DFT results

formula  symmetry  method  permittivity at 633 nm (ε1)  permittivity at 633 nm (ε2)
SnRu₂Y₂  C2/c  r²SCAN  2.2  27
Au₅La  F4̄3m  r²SCAN  -5.0  10
Ba3Mg9Ag2  Immm  r²SCAN  -12  10
ZnCu₃La  I4mm  r²SCAN  -12  13
ordered LaAu₂Ge₀.₅Si₁.₅  P4̄m2  r²SCAN  5.7  20
triple perovskite Os₂Ba₃LiO₉  -  r²SCAN  7.9  5.2
B2 HgMn  -  r²SCAN  -3.0  9.4
Cu₄Ni₂Sr₃P₆  Immm  r²SCAN  -2.0  7.3